Formula & Theory & Remark & Binding energy (positive if they attract) (between neutral defects) [eV] \\
\hline
vacancy of Se beside a vacancy of Se across the layer in free-standing monolayer 2H-WSe2 & hybrid DFT (HSE06) & not checked against measurements & 0.47 \\
Ti on Mo's site beside O on S's site in free-standing monolayer 2H-MoS2 & hybrid DFT (HSE06) & not checked against measurements & 0.44 \\